Simulation summary

[r2SCAN+U] Sr16Mn7RuMo8O48 (P-1): maximum local magnetic moment = 4.16 Bohr magnetons, net magnetization = 0.06 T, E(lowest non-FM order) − E(FM) = -12 meV per magnetic atom
[r2SCAN+rVV10] AlCdCuS₃ (C222₁): magnetic moment per atom = 0.00 Bohr magnetons per atom